When SrNi3Au2 in P6/mmm is calculated with r²SCAN, the Bader partial charge averaged over Sr sites is 1.41 e, the Bader partial charge averaged over Ni sites is 0.00 e and the Bader partial charge averaged over Au sites is -0.71 e.